Simulation summary

At the r2SCAN+rVV10 level, the ligand transfer F* + HCl → Cl* + HF, which hands Cl to a top In atom (originally bonded to 3 O and 3 F) on fluorinated bixbyite In2O3(111), with 3.4 F per nm² (1.78 nm² cell) (remark: this method missed its lab check on barriers; a barrierless path may exist; the reagent may bind far more strongly at the surface's O) shows an activation barrier (from the adsorbed state) of 0.31 eV and an overall barrier (largest rise from any state to a later one, desorption included) of 1.10 eV.
At the rev-vdW-DF2//r2SCAN+rVV10 level, the ligand transfer F* + TiCl4 → Cl* + TiFCl3, which hands Cl to a top Sc atom (originally bonded to 6 F) on ScF3(100) (6-fold coordinated site) (surface area of 1.62 nm² per cell) (remark: not checked against measurements) shows an energy of the most strongly bound state found (relative to the separated reactants) of -1.37 eV and a reaction energy (from the most strongly bound state found to the separated products) of 1.30 eV.
According to HSE06 on r2SCAN geometries, an O atom (bonded to 2 In and 1 Zn; to 3 In and 1 Zn without the defect; 1.68 Å from the defect) at interstitial H (charge -1; as a hydroxyl; nearest metals In at 2.4 Å, In at 2.7 Å, In at 2.7 Å, In at 2.8 Å and Zn at 2.8 Å) in a-InZnO (In:Zn = 2:1) (remark: such values missed their lab check; a learned potential made the glass; the structure isn't a minimum in HSE06; it may ionize in a larger cell; metals trap two of the electrons, and in HSE06 such forms are almost never as stable as charge +1) has a quadrupole coupling C_Q of ¹⁷O of -2.73 MHz.
At the r2SCAN+rVV10 level, a surface Si atom (bonded to H and 3 Si; 1.5 Å below the adsorbate-free surface's top heavy atom) beside reacted SiH3(NMe2) (split into C2H8FNSi (with F from the slab, with no bond to the surface) and H (on Si)) on Si(100)-(2×1), with one F on each dimer atom (coverage 0.85 per nm²) (remark: other products may be lower) shows a bond length Si-H of 1.49 Å, a shortest bond length Si-Si of 2.35 Å and a longest bond length Si-Si of 2.41 Å.
At the TASK level, C_O defect near the interface between amorphous HfO2 and the amorphous InGa3Zn2O8 beneath it (6.8 Å into the a-InGa3Zn2O8 from interface 2) (remark: one site in one model; a metastable level in HSE06; includes a wider rearrangement of the stack; the same calculation in HSE06 missed its lab check) shows a transition level above valence band of amorphous InGa3Zn2O8 (+3/+2) of 1.12 eV and a transition level above valence band of amorphous InGa3Zn2O8 (+1/0) of 1.21 eV.
According to HSE06 ΔSCF on r2SCAN+rVV10 geometries, a Si atom (in Cl2Si; bonded to 2 Cl, and to 2 O of the surface) of reacted SiCl4 (split into Cl2Si (on O) and 2 × Cl (on Ga)) on pristine (010) facet of β-phase Ga2O3 (θ = 0.73 nm⁻²) (remark: its lab check passed, but had no case like this; the surface is metastable, as it has a lower form; other products may be lower) has a core-level Si 2p3/2 binding energy (from the vacuum level of the adsorbate-free surface, calibrated to one measured line) of 108.78 eV.
According to rev-vdW-DF2, an ordered monolayer of the sulfonic acid C4H10O3S (R-SO3H → RSO3* + ½ H2, R = butyl) on bare (111)-oriented aluminum surface (4.84 × 10¹⁴ molecules/cm², 1 per cell) has a number of gauche bonds in the tails of 0 per cell, a mean number of bonds to the surface of 2 per molecule and a mean bond length from the molecule's O to the surface's Al of 1.98 Å.
At the BEEF-vdW on rev-vdW-DF2 geometries level, an ordered monolayer of the silanetriol C6H3F5O3Si (O-H* + R-Si(OH)3 → O-Si(OH)2R* + H2O, R = pentafluorophenyl) on 4H-SiC(0001):OH, with a 1:1 ratio of OH to top-layer Si atoms (3.05 × 10¹⁴ molecules/cm², 1 per cell) (remark: not checked against measurements; on the hexagonally stacked one of this polytype's two terraces; the silanes aren't cross-linked) shows a reaction energy per molecule (from the uncoated surface and the gas, negative if favourable) of -0.24 eV.
According to HISS, a Ga vacancy with added H near the interface of Al2O3 on GaN(0001) (0.8 Å into the GaN from interface 1, the Ga face, (0001), of GaN against Al2O3) (remark: one site in one model; shallow levels aren't counted; includes a wider rearrangement of the stack) has a stable charge with the Fermi level at the VBM of GaN of 4 e and a stable charge with the Fermi level at the CBM of GaN of -2 e.
According to HSE06 on r2SCAN+rVV10 geometries, a CuInP2S6-type monolayer of CuGaP2S6 (relaxed from a polar start, dipole pointing up) (remark: not checked against measurements; another form is lower than the polar one) has an out-of-plane 2D polarization (positive upward) of 4.24 pC/m and an electrostatic potential step (vacuum above minus below) of 0.479 V.
At the HSE06 hybrid DFT level, a N-for-O substitution (N(O)) in zircon (ZrSiO4) (charge +2, spin 1/2, about C1 symmetry, nucleus: Si with 3 O at 1.59 to 1.60 Å and 1 N at 1.83 Å, 1.83 Å from the atom with the most spin) (remark: a lower, rearranged state exists; the isotropic part lacks core polarization) shows a principal ²⁹Si hyperfine value (smallest in size) of 22.1 MHz, a principal ²⁹Si hyperfine value (middle in size) of 22.2 MHz and a principal ²⁹Si hyperfine value (largest in size) of 22.5 MHz.
According to ωB97X-D3(BJ), the gas-phase reaction Ru(C2H5)Cp(CO)2 + SiH(OSiH3)3 → RuH(C2H5)(CO)2 + Si(OSiH3)3(cyclo[CHCHCHCHCH]) (second reactant: a molecular model of a hydride; surface modeled: silica) has a Si-C distance (new bond in the second product) of 1.87 Å, a Si-C Mayer bond order (new bond in the second product) of 0.98 and a Hirshfeld charge on the Si at the reaction site in the second product of 0.56 e.
According to r2SCAN on HSE06 geometries, the vacancy–Si complex (V(N)–Si(B)) in hexagonal boron nitride (at the measured lattice, charge +1, spin 1/2, about C2 symmetry, nucleus: N with 2 B at 1.44 to 1.47 Å and 1 Si at 1.71 Å, 2.83 Å from the atom with the most spin, mean of 2 alike) has a quadrupole coupling eQVzz/h of ¹⁴N of 0.60 MHz and a net spin on the atom (in its Voronoi cell) of 0.024 electrons.
According to HSE06 on r2SCAN geometries, Zn_i at the As-terminated core of the 90° Shockley partial in cubic aluminium arsenide (space group F-43m) (Burgers vector 1/6⟨112⟩, line along ⟨110⟩, glide plane (111), core structure: glide set, with the double-period reconstruction, one defect per 16.1 Å of line) (remark: the same calculation in r2SCAN missed its lab check in Si; the core shifts or is rebuilt, so it depends on the defects' spacing; includes the potential of a charged line, which depends on the cell) has a binding energy to the dislocation (positive if they attract, Fermi level 0.77 eV above the valence band) of 0.87 eV and a binding energy to the dislocation (positive if they attract, Fermi level 1.45 eV above the valence band) of 3.27 eV.
At the GGA-PBEsol level, W substituting for Ni at the Σ5 (210)[001] symmetric tilt grain boundary in fluorite NiSi2 (1 solute atom per 1.30 nm²) (remark: not checked against measurements) shows a segregation energy from a substitutional site in bulk NiSi2 (negative if bound) (most stable site) of -1.60 eV.
At the r2SCAN+rVV10 level, the band of the twist of BH2 bonded to two Si (mixed with the wag of H bonded to B and Si; one mode per cell) at the reacting site after the step B2H6(g) → BH3* + BH3(g) (at the two atoms of one dimer (bare Si and bare Si)) on otherwise H-covered Si0.25Ge0.75(001)-2×1 (2.5 nm² cell) (remark: not checked against measurements; the product may have lower forms) shows an infrared intensity (per cell, field normal to the surface) of 0.0 km/mol.
According to r2SCAN+rVV10, the reaction Zn-O + HCl → Zn-Cl + H-O of one molecule with one Zn-O bond in vitreous Zn2SiO4 (one typical site with d(Zn–O) = 1.95 Å, CN(attacked Zn) = 4 O, CN(leaving O) = 1 Si + 2 Zn, angles at O = 109° and 135° to this bond) (remark: a learned potential made the glass; other bonds change too; the molecule falls apart with no barrier) has a zero-point correction to the reaction energy (from the free gas and the empty glass) of 0.16 eV.
At the harmonic transition-state theory on optB88-vdW//rev-vdW-DF2 level, H2O* dissociating to OH* + H* on Ru(0001) at 1.9 chd/nm² (1.59 nm² cell, chd: 1,3-cyclohexadiene) (remark: the same calculation in rev-vdW-DF2 missed its lab check on clean surfaces' barriers) shows a log10 of the forward rate constant in s⁻¹ (200 °C) of 7.8, a log10 of the forward rate constant in s⁻¹ (300 °C) of 8.7, a log10 of the forward rate constant in s⁻¹ (400 °C) of 9.3 and a log10 of the backward rate constant in s⁻¹ (300 °C, per site at unit coverages) of 3.4.
According to B3LYP-D4/C-PCM, the aqueous cleavage of the Si-O bond of Si(CH3)(OH)2-OSiH3 (a cluster model of a low-k organosilicate) by HF (4 further explicit waters, etchant at 1 mol/L, associative path) (remark: this method missed its lab check) has a Gibbs energy rise at 25 °C (between the two points that set ωB97M-V's barrier) of 71.6 kJ/mol.
According to r2SCAN-D4/SMD//B3LYP-D4, aq. HO2⁻ oxidation of SiH2(SiH3)-SiH3 (Si-Si bond, Si cluster model) (reactants plus 6 explicit H2O, etchant conc. 1 M, multistep oxidative route) (remark: this method missed its lab check) has a Gibbs energy of the reactant complex relative to the separated reactants (25 °C) of 32.7 kJ/mol, a Gibbs energy of the first transition state relative to the separated reactants (Si-O forms, 25 °C) of 34.9 kJ/mol, a Gibbs energy of the intermediate relative to the separated reactants (with the bond whole, 25 °C) of 23.5 kJ/mol, a Gibbs energy of the second transition state relative to the separated reactants (Si-O forms, Si-Si breaks and O-O breaks, 25 °C) of 23.5 kJ/mol and a Gibbs energy of the product complex relative to the separated reactants (25 °C) of -482.3 kJ/mol.
At the RPBE//rev-vdW-DF2 level, the reaction Ta(N(CH3)2)5* → Ta(N(CH3)2)4* + N(CH3)2* on N-terminated ε-TaN(10-11) (remark: the top lies below the separated reactants or products) shows an energy of the transition state relative to the gas-phase reactant of 0.59 eV.
At the HSE06 hybrid DFT level, N on Sb's site in GaAlSb2 (space group P-4m2) (an ordered alloy, with the pure elements as reservoirs) (remark: not checked against measurements) shows a formation energy with Fermi level in mid gap of 1.19 eV, a most stable charge with Fermi level in mid gap of 0.00 e, a formation energy with Fermi level at valence band top (charge 0) of 1.19 eV and a formation energy with Fermi level at valence band top (charge -2) of 3.31 eV.
At the DD-PBE0 on HSE06 geometries level, N on O's site next to Y on Hf's site in monoclinic HfO2 (space group P21/c) (charge +3, spin 1/2, on the O site with 3 Hf at a mean 2.08 Å, about C1 symmetry, nucleus: O with 4 Hf at 2.12 to 2.26 Å, 2.53 Å from the atom with the most spin) shows an isotropic ¹⁷O hyperfine coupling a of -9.48 MHz, an axial ¹⁷O hyperfine coupling b (A∥ = a + 2b) of -3.27 MHz, a quadrupole coupling eQVzz/h of ¹⁷O of -0.97 MHz and a net spin on the atom (in its Voronoi cell) of 0.018 electrons.
At the ωB97M-V//r2SCAN+rVV10 with a CCSD(T) cluster correction level, the reaction Si-H* + SiCl4 → Si-SiCl3* + HCl (ligand exchange on a hydrogen-ended surface) on (2×1)-reconstructed Si0.5Ge0.5(100) surface with each dimer atom capped by a single hydrogen atom (A = 1.22 nm² per surface cell) (remark: not checked against measurements; one random arrangement of the alloy) shows an adsorption energy before reaction (negative if bound) of -0.38 eV, a reaction energy (from the separated reactants to the separated products) of 0.36 eV, a reaction energy (from the separated reactants to the adsorbed products, before desorption) of 0.18 eV and a desorption energy of the gaseous product of 0.17 eV.
At the RPBE level, substitutional S on Rh sites at the RhAl(110)/O-terminated α-quartz SiO2(0001) coincidence interface (1.25 nm² of interface per solute atom, surface cell ratio 10:6, relative rotation 0°, residual SiO2 strain 0.9% / -1.1%) (remark: the same calculation in r2SCAN missed its lab check; an idealized interface, with no sites tried inside the SiO2; the partner has distorted; the fracture surfaces are metastable; the conductor would break within itself first; the bare oxygen-rich face may have a lower form) shows a Rice-Wang change in the work of separation per solute atom (negative if embrittling) (solute on the RhAl fracture surface) of -0.80 eV.
According to harmonic transition-state theory on optB88-vdW//rev-vdW-DF2, splitting of chemisorbed HBr into bromine and hydrogen adatoms on Mo(321) pre-covered by bromine at 7.2 atoms/nm² (in-plane cell area 1.11 nm²) (remark: the same calculation in rev-vdW-DF2 missed its lab check on clean surfaces' barriers; any barrier to entering the layer is left out; the saddle is mainly another motion than the bond's breaking) has a log10 of the reaction probability per collision from the gas (300 °C, if the layer doesn't block it) of -0.8.
According to r2SCAN meta-GGA, a K-for-Li substitution (K(Li)) in ferroelectric LN has a Bader charge of the K atom (defect charge +4) of 0.83 e and a Bader charge of the K atom (defect charge 0) of 0.79 e.
At the r2SCAN+rVV10 level, a single adatom of Fe at a step of type A (square microfacet) on Au(111) (remark: this method missed its lab check on metal adatoms; the adatom is metastable, as it's lower once it enters or rearranges the surface) shows an adsorption energy at the step's foot, from the free atom (negative if bound) of -3.927 eV.
At the HSE06-D3(BJ)//r2SCAN+rVV10 with a ωB97M-V cluster correction level, the reaction N-SiH2(NHtBu)* + H → N-SiH2* + tBuNH2 (ligand's removal by a hydrogen atom; following N-H* + SiH2(NHtBu)2 → N-SiH2(NHtBu)* + tBuNH2; the grafted Si is bonded to one NH of the surface) on β-Si3N4(0001) (NH2: 6.0/nm², NH: 6.0/nm²) (in-plane supercell area of 1.50 nm²) (remark: not checked against measurements; no other adsorption site was searched) shows an adsorption energy before reaction (negative if bound) of 0.05 eV.
According to r2SCAN+rVV10, the P21/c monoclinic phase of ZrO2 with Mg dopants on 6.25% of cation sites and W co-dopants on 6.25% (σ = 0, single SQS configuration, Zr28Mg2W2O64) has an effective coordination number of Mg of 5.6, a mean bond length of Mg of 2.117 Å, an effective coordination number of Zr of 6.6, a mean bond length of Zr of 2.136 Å, an effective coordination number of W of 6.4 and a mean bond length of W of 1.971 Å.
According to r2SCAN meta-GGA, a Ni-for-Ti substitution (Ni(Ti)) in rutile titania (space group P4_2/mnm) (charge 0, atom: O with 1 Ni at 1.89 Å and 2 Ti at 1.93 to 2.00 Å, 1.9 Å from the defect) (remark: metastable, as the same atoms form a lower defect; the ground state's spin is unsure) has a Bader charge of O (ground state) of -1.04 e and a change in the Bader charge of O (from the perfect crystal) of 0.13 e.
According to ωB97M-V/SMD//B3LYP-D4, the aqueous oxidation of the Ge-Si bond of GeH(OH)2-SiH3 (a cluster model of SiGe) by H2O2 with F⁻ (3 further explicit waters, etchant at 1 mol/L, its parts already together, an alternative to the lowest path found, multistep oxidation) (remark: this method missed its lab check; rough, as a constrained structure stands in for a saddle; ωB97M-V's barriers for Ge and SiGe are far above those from measured etch rates) has a Gibbs energy barrier at 25 °C (largest rise from the reactants or any minimum reached first) of 77.0 kJ/mol.